| Compound | Space group | Method | Result |
|---|---|---|---|
| tetragonal SrIr2SiAs | No. 107 | DFT (r2SCAN) | imaginary part of the interband dielectric function at 3 eV 14; imaginary part of the interband dielectric function at 5 eV 7.5 |
| orthorhombic Sc2Rh5Ge | No. 55 | DFT (r2SCAN) | imaginary part of the interband dielectric function at 0.5 eV 92; imaginary part of the interband dielectric function at 0.75 eV 58; imaginary part of the interband dielectric function at 1 eV 36; imaginary part of the interband dielectric function at 1.25 eV 18; imaginary part of the interband dielectric function at 1.5 eV 17; imaginary part of the interband dielectric function at 2 eV 24 |
| rhombohedral Ta2V3Mo | No. 166 | DFT (r2SCAN) | imaginary part of the interband dielectric function at 3 eV 20; imaginary part of the interband dielectric function at 5 eV 17 |
| tetragonal LaNiRhB2C | No. 119 | DFT (r2SCAN) | imaginary part of the interband dielectric function at 3 eV 10; imaginary part of the interband dielectric function at 5 eV 6.3 |